formula & space group & case & functional & remark & result \\
\hline
ordered Mg0.25Cd0.25Zn0.5Se & P3m1 & In on the Zn site (site 1 of 2), site fraction 1/8 & r2SCAN & doubtful: the moment doesn't fit the electron count, so bands are partly filled on this k-mesh & computed largest gap near E_F 1.164 eV; computed HOMO-LUMO energy gap ΔE_HL 0.000 eV \\
LaNi2In & Pmma & Hg on the In site, site fraction 1/8 & HISS & - & density of states within about 0.4 eV of the Fermi energy 0.377 states/eV per atom \\
Ca2Ga2O5 & Ima2 & Ge on the O site (4-fold site), site fraction 1/20 & optPBE-vdW & - & computed largest gap near E_F 0.640 eV; computed HOMO-LUMO energy gap ΔE_HL 0.640 eV \\
ZrTi6Ge4(0001) surface & R-3m & slab thickness = 21.1 Å & r2SCAN & - & γ_surf 1.8 J/m² \\
ordered AlP0.4Sb0.6(100) surface & I-4m2 & slab thickness = 4.2 Å & mBEEF & - & computed E_g (direct) 1.614 eV \\
ScHCl & R-3m & - & HSE06+D3(BJ) & - & density of states within about 0.4 eV of the Fermi energy 0.179 states/eV per atom \\
K2NbRuO6 & Fm-3m & neutral K vacancy defect, 30-atom cell, chemical potentials of the pure elements & rMS-RPBEl & doubtful: it includes the strain energy of another functional's geometry & ΔE_f 3.0 eV \\
BeCdO2 & I-42d & - & TASK & - & computed E_g (direct) 2.744 eV \\
YNi2Al2(100) surface & I4/mmm & slab thickness = 6.0 Å & r2SCAN & - & γ_surf 1.7 J/m² \\
Zr6SiSb2 & P31m & neutral Si on the Sb site, 27-atom supercell & HSE06 & doubtful: the average over energy may be far from the value at the Fermi level itself, and can even change the other way & density of states within about 0.4 eV of the Fermi energy 0.303 states/eV per atom \\
Ba2CuN2 & I4/mmm & neutral interstitial B atom, 25-atom cell, chemical potentials of the pure elements & r2SCAN & - & ΔE_f -3.0 eV \\
MAX-phase Ti2GaN & - & Si on the Ga site, site fraction 1/8 & r2SCAN & - & density of states within about 0.4 eV of the Fermi energy 0.415 states/eV per atom \\